Compound & Case & Functional & Remark & Result \\
\hline
Ga-O bond breaking by H$_2$PO$_4$⁻(aq) in Ga$_2$O$_3$ modeled as a Ga(OH)$_2$(H$_2$O)-OGa(OH)$_2$(H$_2$O) cluster & 3 additional explicit water molecules, 1 M etchant, pathway in which the metal first binds the incoming group & LC-ωPBE-D3(BJ)/SMD//B3LYP-D4 & this method missed its lab check; includes the metal's uptake of water; the metal may hold too few waters; forms with a further bridge, which can be much lower, were left out & reactant-complex free energy at 25 °C, referenced to the free reactants -22.5 kJ/mol; first transition-state free energy referenced to the reactants at infinite separation (gallium–oxygen bond formation, 25 °C) 5.3 kJ/mol; relative free energy of the pre-cleavage intermediate carrying a new non-aqua ligand on the metal (25 °C, sum of isolated reactants set to zero) -39.2 kJ/mol; ΔG$_{TS2}$ relative to the free reactants (Ga-O breaking, T = 25 °C) -15.4 kJ/mol; free energy of the product complex with respect to the isolated reactants at 25 °C -21.0 kJ/mol \\
hydrolytic cleavage of the tantalum–oxygen bond of the Ta$_2$O$_5$ model compound TaO(OH)$_2$-OTaO(OH)$_2$ by H$_3$O⁺ in aqueous acid & hydrolytic pathway, 1 M etchant, 2 added explicit waters & ωB97M-V/C-PCM//B3LYP-D4 & this method missed its lab check; includes the metal's uptake of water; the metal may hold too few waters; forms with a further bridge, which can be much lower, were left out & reactant-complex free energy at 25 °C, referenced to the free reactants -84.6 kJ/mol; ΔG$_{TS}$ relative to the free reactants for Ta–O bond scission at 25 °C 7.1 kJ/mol; free energy of the product complex with respect to the isolated reactants at 25 °C -46.7 kJ/mol \\
the aqueous oxidation of the Si-Ge bond of SiH2(GeH3)-GeH3 (a cluster model of SiGe) by H2SO5 & 3 further explicit waters, etchant at 1 mol/L, its parts already together, one-step oxidation & r2SCAN-D4/SMD//B3LYP-D4 & this method missed its lab check & reactant-complex free energy at 25 °C, referenced to the free reactants 31.9 kJ/mol; Gibbs energy of the transition state relative to the separated reactants (Si-O forms, Ge-O forms, Si-Ge breaks, O-O breaks and 2 H transfers, 25 °C) 82.9 kJ/mol; free energy of the product complex with respect to the isolated reactants at 25 °C -403.5 kJ/mol \\
aqueous cleavage of the Ge-Si bond of GeH-Si at a corner of a ten-atom cage cut from silicon and capped with H, as on a (111) face, with Si elsewhere (a cluster model of SiGe) by HF & reactants plus 3 explicit H2O, etchant conc. 1 M, direct non-adduct route & ωB97M-V/C-PCM//B3LYP-D4 & this method missed its lab check & reactant-complex free energy at 25 °C, referenced to the free reactants 39.4 kJ/mol; ΔG‡ relative to separated reactants (Ge-F forming, Ge-Si breaking, H transfer, 25 °C) 202.9 kJ/mol; free energy of the product complex with respect to the isolated reactants at 25 °C 52.3 kJ/mol \\
aqueous cleavage of the Ga-O bond of Ga(OH)2(H2O)-OIn(OH)2(H2O) (a cluster model of an oxide of In, Ga, Zn or Sn, such as IGZO or ITO) by HF with H3O⁺ & 3 extra explicit H2O, [preassociated etchant] = 1 M, via initial coordination of the entering group to the metal & LC-ωPBE-D3(BJ)/SMD//B3LYP-D4 & this method missed its lab check; includes the metal's uptake of water; the metal may hold too few waters; forms with a further bridge, which can be much lower, were left out & reactant-complex free energy at 25 °C, referenced to the free reactants -94.7 kJ/mol; first transition-state free energy referenced to the reactants at infinite separation (gallium–fluorine bond formation, 25 °C) -41.7 kJ/mol; Gibbs free energy of the first intermediate (bond intact, new non-water ligand on the metal) relative to the separated reactants at 25 °C -110.9 kJ/mol; ΔG of TS2 vs. separated reactants (H transfer, 25 °C) -58.7 kJ/mol; ΔG of the second intermediate vs. separated reactants (bond intact, new ligand other than H2O on the metal, 25 °C) -59.2 kJ/mol; free energy of the product complex with respect to the isolated reactants at 25 °C -82.1 kJ/mol \\
aqueous-phase scission of the silicon–nitrogen bond in Si(OH)$_3$-NHCH$_3$ (a molecular model for SiCN) by H$_3$PO$_4$ & plus 3 explicit H2O, etchant conc. 1 M, proceeding associatively & LC-ωPBE-D3(BJ)/SMD//B3LYP-D4 & this method missed its lab check & reactant-complex free energy at 25 °C, referenced to the free reactants -19.7 kJ/mol; first transition-state free energy referenced to the reactants at infinite separation (silicon–oxygen bond formation, 25 °C) -3.8 kJ/mol; Gibbs energy of the addition intermediate at 25 °C measured from the isolated reactants -38.6 kJ/mol; Gibbs free energy ΔG at 25 °C of the second transition state, in which the Si–N bond breaks and H is transferred, referenced to infinitely separated reactants -4.6 kJ/mol; free energy of the product complex with respect to the isolated reactants at 25 °C -82.4 kJ/mol \\
aqueous-phase scission of the germanium–oxygen bond in Ge(OH)$_2$F-OGe(OH)$_3$ (a molecular model for GeO$_2$) by H$_3$PO$_4$ & plus 3 explicit H2O, etchant conc. 1 M, proceeding associatively & LC-ωPBE-D3(BJ)/SMD//B3LYP-D4 & this method missed its lab check & reactant-complex free energy at 25 °C, referenced to the free reactants 1.4 kJ/mol; first transition-state free energy referenced to the reactants at infinite separation (germanium–oxygen bond formation, 25 °C) 10.4 kJ/mol; Gibbs free energy of the first intermediate (adduct) relative to the separated reactants at 25 °C -8.9 kJ/mol; ΔG of TS2 vs. separated reactants (H transfer, 25 °C) 15.2 kJ/mol; relative free energy at 25 °C of the adduct formed as the second intermediate, with the sum of the isolated reactants set to zero 7.4 kJ/mol; Gibbs free energy of TS3 (Ge-O bond cleavage) relative to the separated reactants at 25 °C 35.3 kJ/mol \\
aqueous-phase Ge–F bond scission of [GeF$_4$-F]⁻ by OH⁻ & plus 3 explicit H2O, etchant conc. 1 M, proceeding associatively & ωB97M-V/SMD//B3LYP-D4 & this method missed its lab check; continuum solvation is poor at so high a charge & reactant-complex free energy at 25 °C, referenced to the free reactants 37.3 kJ/mol; G$_{rel}$ of the Ge–O bond-forming, H-transfer transition state TS1 (25 °C, zero at separated reactants) 42.1 kJ/mol; Gibbs energy of the addition intermediate at 25 °C measured from the isolated reactants -77.4 kJ/mol; ΔG$_{TS2}$ relative to the free reactants (Ge-F breaking, T = 25 °C) -16.1 kJ/mol; free energy of the product complex with respect to the isolated reactants at 25 °C -53.7 kJ/mol \\
the aqueous cleavage of the Si-H bond of SiF3-H by F⁻ & 3 further explicit waters, etchant at 1 mol/L, associative path & LC-ωPBE-D3(BJ)/SMD//B3LYP-D4 & this method missed its lab check & reactant-complex free energy at 25 °C, referenced to the free reactants 31.7 kJ/mol; Gibbs free energy of the first intermediate (adduct) relative to the separated reactants at 25 °C -27.9 kJ/mol; G(TS2) − ΣG(isolated reactants) for the Si–O bond-forming step at 25 °C -8.5 kJ/mol; relative free energy at 25 °C of the adduct formed as the second intermediate, with the sum of the isolated reactants set to zero -14.7 kJ/mol; Gibbs energy of the third transition state relative to the separated reactants (Si-H breaks and 3 H transfers, 25 °C) 43.3 kJ/mol; free energy of the product complex with respect to the isolated reactants at 25 °C -111.5 kJ/mol \\
aqueous cleavage of the Si-O bond of Si(OH)3-OH by NH2OH (by its O) & plus 3 explicit H2O, etchant conc. 1 M, proceeding associatively & ωB97M-V/C-PCM//B3LYP-D4 & this method missed its lab check & reactant-complex free energy at 25 °C, referenced to the free reactants 25.5 kJ/mol; first transition-state free energy referenced to the reactants at infinite separation (silicon–oxygen bond formation, 25 °C) 53.3 kJ/mol; Gibbs free energy of the first intermediate (adduct) relative to the separated reactants at 25 °C 40.7 kJ/mol; ΔG of TS2 vs. separated reactants (H transfer, 25 °C) 77.7 kJ/mol; relative free energy at 25 °C of the adduct formed as the second intermediate, with the sum of the isolated reactants set to zero 71.6 kJ/mol; free energy of the product complex with respect to the isolated reactants at 25 °C 27.1 kJ/mol \\
reaction in water of the OH⁻ anion with the silicon nitride model compound Si(NH$_2$)$_2$(OH)-NHSiH$_3$ to break the Si–N bond & no further explicit waters, etchant at 1 mol/L, associative path & ωB97M-V/SMD//B3LYP-D4 & this method missed its lab check; with so few waters the separated reactants lie too high, so the etchant seems too reactive & reactant-complex free energy at 25 °C, referenced to the free reactants -29.5 kJ/mol; G$_{rel}$ of the Si–O bond-forming, H-transfer transition state TS1 (25 °C, zero at separated reactants) 30.7 kJ/mol; Gibbs energy of the addition intermediate at 25 °C measured from the isolated reactants -10.9 kJ/mol; Gibbs free energy ΔG at 25 °C of the second transition state, in which the Si–N bond breaks and H is transferred, referenced to infinitely separated reactants 40.6 kJ/mol; free energy of the product complex with respect to the isolated reactants at 25 °C -44.1 kJ/mol \\
acid hydrolysis of the Si-O bond in Si(OH)F$_2$-OH by aqueous H$_3$O⁺ & plus 3 explicit H2O, etchant conc. 1 M, proceeding associatively & LC-ωPBE-D3(BJ)/SMD//B3LYP-D4 & this method missed its lab check; probably too high, as the hydronium must stay beside the bond & reactant-complex free energy at 25 °C, referenced to the free reactants 30.1 kJ/mol; first transition-state free energy referenced to the reactants at infinite separation (silicon–oxygen bond formation, 25 °C) 64.6 kJ/mol; Gibbs free energy of the first intermediate (adduct) relative to the separated reactants at 25 °C 51.1 kJ/mol; relative free energy at 25 °C of the adduct formed as the second intermediate, with the sum of the isolated reactants set to zero 54.8 kJ/mol; Gibbs free energy of the third intermediate (adduct) relative to the separated reactants at 25 °C 52.2 kJ/mol; G$_{rel}$ of the 4th TS (Si–O bond-breaking step, 25 °C, separated reactants as reference) 65.2 kJ/mol \\
aqueous cleavage of the As-O bond of As(OH)2-OAs(OH)2 (a cluster model of the native oxide of a III-V compound of As) by water & extra explicit H2O: 3, medium: pure water, mechanism: associative & PBE0-D3(BJ)/SMD//B3LYP-D4 & this method missed its lab check & reactant-complex free energy at 25 °C, referenced to the free reactants 10.7 kJ/mol; Gibbs energy of the addition intermediate at 25 °C measured from the isolated reactants 77.7 kJ/mol; free energy of the product complex with respect to the isolated reactants at 25 °C 5.5 kJ/mol \\
F⁻-induced Si–Ge bond scission in the SiGe model cluster Si(GeH$_3$)(OH)$_2$-GeH$_3$ in water & plus 3 explicit H2O, etchant conc. 1 M, proceeding associatively & r2SCAN-D4/SMD//B3LYP-D4 & this method missed its lab check & reactant-complex free energy at 25 °C, referenced to the free reactants 6.4 kJ/mol; first transition-state free energy referenced to the reactants at infinite separation (silicon–fluorine bond formation, 25 °C) 40.8 kJ/mol; Gibbs free energy of the first intermediate (adduct) relative to the separated reactants at 25 °C 17.5 kJ/mol; ΔG$_{TS2}$ relative to the free reactants (Si-Ge breaking, T = 25 °C) 19.2 kJ/mol; free energy of intermediate 2, with the bond cleaved and a new group on the centre, relative to the isolated reactants at 25 °C -1.5 kJ/mol; Gibbs free energy of TS3 (H transfer) relative to the separated reactants at 25 °C -3.9 kJ/mol \\
GeH(GeH$_3$)$_2$–OH + H$_3$PO$_4$ reaction in water (Ge–O cleavage, cluster model of Ge) & plus 3 explicit H2O, etchant conc. 1 M, proceeding associatively & ωB97M-V/C-PCM//B3LYP-D4 & this method missed its lab check & reactant-complex free energy at 25 °C, referenced to the free reactants 19.0 kJ/mol; Gibbs energy of the addition intermediate at 25 °C measured from the isolated reactants 4.2 kJ/mol; free energy of the product complex with respect to the isolated reactants at 25 °C 0.3 kJ/mol \\
H$_3$PO$_4$-aided aqueous reaction of water with the SiCN model cluster Si(CH$_3$)(OH)$_2$-NHSiH$_3$ that breaks the Si–N bond & plus 3 explicit H2O, etchant conc. 1 M, proceeding associatively & PBE0-D3(BJ)/SMD//B3LYP-D4 & this method missed its lab check & reactant-complex free energy at 25 °C, referenced to the free reactants 5.7 kJ/mol; first transition-state free energy referenced to the reactants at infinite separation (silicon–oxygen bond formation, 25 °C) 44.5 kJ/mol; Gibbs energy of the addition intermediate at 25 °C measured from the isolated reactants 33.5 kJ/mol; Gibbs free energy ΔG at 25 °C of the second transition state, in which the Si–N bond breaks and H is transferred, referenced to infinitely separated reactants 36.2 kJ/mol; free energy of the product complex with respect to the isolated reactants at 25 °C -25.5 kJ/mol \\